fluorinated α-Al2O3(0001) with 15.3 F/nm², ligand transfer F* + HCl → Cl* + HF, which hands Cl to a top Al atom (originally bonded to 3 O and 3 F), cell area 1.37 nm² / r²SCAN+rVV10 / length of the Cl–Al bond formed in the reaction, in the product geometry: 2.19 Å
otherwise Br-covered Si(001)-2×1, reaction Ge2H6(g) → GeH3* + GeH3* (dissociative adsorption) at the two atoms of one dimer (bare Si and bare Si), 2.36 nm² cell / r²SCAN+rVV10 / final-state Ge–Si bond length (shorter of the two bonds formed): 2.40 Å / final-state Ge–Si bond length (longer of the two bonds formed): 2.40 Å
IrAl (space group Pm-3m), free-standing 0.78 nm thick (111) film, 9 atomic layers, both faces Al-terminated / r²SCAN (remark: not checked against measurements) / excess energy with respect to bulk at 0 K with metallic aluminum as the reference for surplus atoms: 0.333 eV atom⁻¹ / 0 K surface excess energy per nominal area with a metallic Al reservoir for off-stoichiometric atoms: 1.55 J/m^2
amorphous SiO2 with 4.1 OH/nm², bis(ethylcyclopentadienyl)ruthenium adsorbed on a full inhibitor layer of 2,2,6,6-tetramethyl-3,5-heptanedione (enol) (bound by Hthd + OH* → C11H19O2* + H2O; 1.4 per nm²), less one molecule per cell,, supercell area of 1.45 nm² / transition-state theory on r²SCAN+rVV10 (remark: not checked against measurements; one patch of a glass that a learned potential made; the slab has a lower form; with estimated vibrations) / activation energy for molecular desorption from the Arrhenius equation at 250 °C: 0.88 eV / log10 of the desorption prefactor of the molecularly adsorbed species in s⁻¹ at 250 °C: 18.2 / lg(k_des/s⁻¹), molecular desorption, T = 150 °C: 7.7 / lg(k_des/s⁻¹), molecular desorption, T = 250 °C: 9.8 / lg(k_des/s⁻¹), molecular desorption, T = 350 °C: 11.1
H_i in a-In-Ga-Zn-O (In:Ga:Zn = 1:2:1), 171-atom supercell, sample 7 / DD-PBE0 (remark: a learned potential made the glass; the activation energy is too high, to judge by measurements) / percolation threshold energy for long-range hopping above the most stable site, charge state +1: 1.31 eV
wz-ZnO with a cation-site Mg concentration of 50%, ε = +2% (biaxial), (0001) film, Zn24Mg24O48 SQS supercell, collective wurtzite-to-wurtzite inversion via the layered-hexagonal geometry / r²SCAN+rVV10 (remark: this method missed its lab check; real films switch at far lower fields) / intrinsic switching field from the maximum slope of the energy path, forward: 10.2 MV/cm / intrinsic Ec from the steepest slope of the path (backward): 10.2 MV/cm
F_i in a-In-Ga-Zn-O (In:Ga:Zn = 2:2:1), site occupied as fluoride at defect charge -1, F shared by two In cations 2.13 and 2.16 Å away, electron chemical potential at the CBM, ½F2 reference state / r²SCAN (remark: a learned potential made the glass; not checked against measurements; one site in one model) / defect formation energy E^f[X^q] for q = -1: -3.08 eV
[Co(C5H7O2)(H2O)4]²⁺ dissolved in water, octahedral, quintet, ligand bound by 2 carbonyl O; ligand, in any protonation state: acetylacetonate / ωB97M-V/SMD//B3LYP-D4 with no outer waters (remark: a ligand is largely a radical, so the oxidation state is only formal) / Wiberg bond order from Co to the ligand's carbonyl O: 0.17 / smallest Co–O(water) Wiberg bond index (WBI): 0.16 / maximum Co–OH₂ Wiberg bond index: 0.17